Q: What does r2SCAN+rVV10 give for H2O on an amorphous Si2N2O substrate functionalized with NH2 (1.7/nm²), OH (3.4/nm²) and NH (3.4/nm²) (coverage 0.85 per nm², intact) (remark: one small patch, and a learned potential made the glass; the surface is metastable, as it has a lower form)?
A: The surface distortion energy is 0.18 eV, the adsorbate deformation energy is 0.02 eV, the adsorbate-surface interaction energy relative to the deformed fragments is -1.09 eV, the nonlocal dispersion component of E_ads is -0.13 eV, the change in zero-point energy upon adsorption is 0.13 eV and the highest harmonic wavenumber of the adsorbate is 3577 1/cm.

Q: What does r2SCAN+rVV10 give for C2H6 adsorbed on a β-Si3N4(0001) surface terminated with 6.0 OH nm⁻² and 6.0 NH nm⁻² (coverage 0.67 per nm², intact) (remark: the surface is metastable, as it has a lower form)?
A: The surface distortion energy is 0.00 eV, the adsorbate deformation energy is 0.00 eV, the adsorbate-surface interaction energy relative to the deformed fragments is -0.27 eV and the nonlocal dispersion component of E_ads is -0.18 eV.

Task: estimate the r2SCAN+rVV10 result for MeSH adsorbed on TiN(111), with a full layer of O in the places of the next N (coverage 1.08 per nm², intact) (remark: an idealized termination).
Answer: surface distortion energy 0.53 eV, adsorbate deformation energy 0.01 eV, adsorbate-surface interaction energy relative to the deformed fragments -0.95 eV, nonlocal dispersion component of E_ads -0.24 eV, change in zero-point energy upon adsorption 0.06 eV and highest harmonic wavenumber of the adsorbate 3155 1/cm

Task: estimate the r2SCAN+rVV10 result for acetylacetone (enol) adsorbed on bare hexagonal La2O3(0001) (coverage 0.83 per nm², intact) (remark: at best metastable, as a reacted form is lower in r2SCAN+rVV10).
Answer: surface distortion energy 1.18 eV, adsorbate deformation energy 2.14 eV, adsorbate-surface interaction energy relative to the deformed fragments -4.78 eV and nonlocal dispersion component of E_ads -0.52 eV

Task: estimate the r2SCAN+rVV10 result for atomic H adsorbed on Si(111), with one H on each top Si atom (coverage 0.87 per nm²) (remark: at best metastable, as a reacted form is lower in r2SCAN+rVV10; a bond of the surface opens).
Answer: surface distortion energy 1.92 eV, adsorbate-surface interaction energy relative to the deformed fragments -2.73 eV, nonlocal dispersion component of E_ads -0.03 eV, change in zero-point energy upon adsorption 0.21 eV and highest harmonic wavenumber of the adsorbate 2048 1/cm

Q: What does r2SCAN+rVV10 give for atomic O adsorbed on a free monolayer of MoS2 (coverage 0.72 per nm²)?
A: The surface distortion energy is 0.07 eV, the adsorbate-surface interaction energy relative to the deformed fragments is -3.47 eV, the nonlocal dispersion component of E_ads is -0.08 eV, the change in zero-point energy upon adsorption is 0.08 eV and the highest harmonic wavenumber of the adsorbate is 1161 1/cm.

Q: What does r2SCAN+rVV10 give for SiH2(NEt2)2 adsorbed on Si0.5Ge0.5(100)-(2×1), with one H on each dimer atom (coverage 0.41 per nm², intact) (remark: one random arrangement of the alloy)?
A: The surface distortion energy is 0.01 eV, the adsorbate deformation energy is 0.01 eV, the adsorbate-surface interaction energy relative to the deformed fragments is -0.62 eV and the nonlocal dispersion component of E_ads is -0.49 eV.

Task: estimate the r2SCAN+rVV10 result for HNMe2 adsorbed on bare anatase TiO2(101) (coverage 0.86 per nm², intact).
Answer: surface distortion energy 0.25 eV, adsorbate deformation energy 0.04 eV, adsorbate-surface interaction energy relative to the deformed fragments -1.80 eV and nonlocal dispersion component of E_ads -0.29 eV

Q: What does r2SCAN+rVV10 give for NH3 adsorbed on the clean Mo(110) surface (coverage 0.89 per nm², intact)?
A: The surface distortion energy is 0.10 eV, the adsorbate deformation energy is 0.01 eV, the adsorbate-surface interaction energy relative to the deformed fragments is -1.33 eV, the nonlocal dispersion component of E_ads is -0.17 eV, the change in zero-point energy upon adsorption is 0.10 eV and the highest harmonic wavenumber of the adsorbate is 3542 1/cm.

Q: What does r2SCAN+rVV10 give for SiHMe3 adsorbed on fluorinated monoclinic HfO2(001), with 7.6 bridging F per nm² (coverage 0.95 per nm², intact) (remark: one of several forms of this termination; the surface is metastable, as it has a lower form)?
A: The surface distortion energy is 0.10 eV, the adsorbate deformation energy is 0.06 eV, the adsorbate-surface interaction energy relative to the deformed fragments is -1.02 eV and the nonlocal dispersion component of E_ads is -0.34 eV.

Q: What does r2SCAN+rVV10 give for Ta(NMe2)5 adsorbed on bare Rh(111) (coverage 1.01 per nm², intact) (remark: at best metastable, as a reacted form is lower in r2SCAN+rVV10)?
A: The surface distortion energy is 0.72 eV, the adsorbate deformation energy is 4.31 eV, the adsorbate-surface interaction energy relative to the deformed fragments is -7.40 eV and the nonlocal dispersion component of E_ads is -1.77 eV.

Task: estimate the r2SCAN+rVV10 result for atomic O adsorbed on W(110), with half a layer of O in threefold hollows (2×1) (coverage 0.88 per nm²) (remark: a bond of the surface opens).
Answer: surface distortion energy 0.64 eV, adsorbate-surface interaction energy relative to the deformed fragments -7.51 eV, nonlocal dispersion component of E_ads -0.13 eV, change in zero-point energy upon adsorption 0.08 eV and highest harmonic wavenumber of the adsorbate 556 1/cm